* BaO₆Ta₂ (#123): SOGGA enthalpy of formation -3.0 eV atom⁻¹
* Hf3Al2B4 (R32): OFR2 enthalpy of formation -0.5 eV atom⁻¹